First-principles data

When bismuth replacing tellurium (site 2 of 2) in Ge₈SSe₅Te₂ [Pm, no. 6] (substitution level 1/4) is calculated with DFT-LDA, the calculated width of the largest electronic gap close to EF is 0.456 eV and the calculated energy gap between occupied and unoccupied states is 0.000 eV.

When MgBi₂F₁₂ [P-1, no. 2] is calculated with HSE06+D3, the volume is 14.5 A^3/atom.